Computed values

According to r²SCAN+rVV10 shifted to the HSE06 gap, CsTlCu₂I₄ (I222, #23) has a static refractive index n(0) of 2.06, a high-frequency dielectric constant of 4.22, a refractive index at 589 nm of 2.15, a long-wavelength refractive-index anisotropy of 0.068, an optical birefringence at 589 nm of 0.069 and an Abbe's number of 15. At the r²SCAN+rVV10 shifted to the HSE06 gap level, CdSb2F12 (P-1) shows a static refractive index n(0) of 1.48, a high-frequency dielectric constant of 2.19, a refractive index at 589 nm of 1.49, a long-wavelength refractive-index anisotropy of 0.006, an optical birefringence at 589 nm of 0.006 and an Abbe's number of 76. According to r²SCAN+U+rVV10 shifted to the HSE06 gap, monoclinic VGa$_2$I$_8$ (C2/m) has a static refractive index n(0) of 2.13, a high-frequency dielectric constant of 4.53, a refractive index at 589 nm of 2.23, a long-wavelength refractive-index anisotropy of 0.129, an optical birefringence at 589 nm of 0.163 and a direct-transition absorption onset at α = 1 × 10⁴ cm⁻¹ of 2.97 eV. According to r²SCAN+rVV10 shifted to the HSE06 gap, monoclinic thulium triiodide (C2/m) has a static refractive index n(0) of 2.09, a high-frequency dielectric constant of 4.36, a refractive index at 589 nm of 2.18, a long-wavelength refractive-index anisotropy of 0.036, an optical birefringence at 589 nm of 0.048 and an Abbe's number of 17. According to r²SCAN shifted to the HSE06 gap, RbTl4F5 (I4/m) has a static refractive index n(0) of 1.93, a high-frequency dielectric constant of 3.72, a refractive index at 589 nm of 2.00, a long-wavelength refractive-index anisotropy of 0.007, an optical birefringence at 589 nm of 0.011 and an Abbe's number of 17. According to r²SCAN shifted to the HSE06 gap, monoclinic Cd$_2$Na$_4$Si$_3$O$_{10}$ (C2/c) has a static refractive index n(0) of 1.62, a high-frequency dielectric constant of 2.62, a refractive index at 589 nm of 1.64, a long-wavelength refractive-index anisotropy of 0.005, an optical birefringence at 589 nm of 0.005 and an Abbe's number of 48. At the r²SCAN shifted to the HSE06 gap level, monoclinic Li$_5$CuP$_2$O$_8$ (Pm) shows a static refractive index n(0) of 1.61, a high-frequency dielectric constant of 2.61, a refractive index at 589 nm of 1.63, a long-wavelength refractive-index anisotropy of 0.006, an optical birefringence at 589 nm of 0.007 and an Abbe's number of 66. According to r²SCAN shifted to the HSE06 gap, CdZnS2 (Pna21) has a static refractive index n(0) of 2.28, a high-frequency dielectric constant of 5.22, a refractive index at 589 nm of 2.40, a long-wavelength refractive-index anisotropy of 0.019, an optical birefringence at 589 nm of 0.022 and a direct-transition absorption onset at α = 1 × 10⁴ cm⁻¹ of 2.73 eV.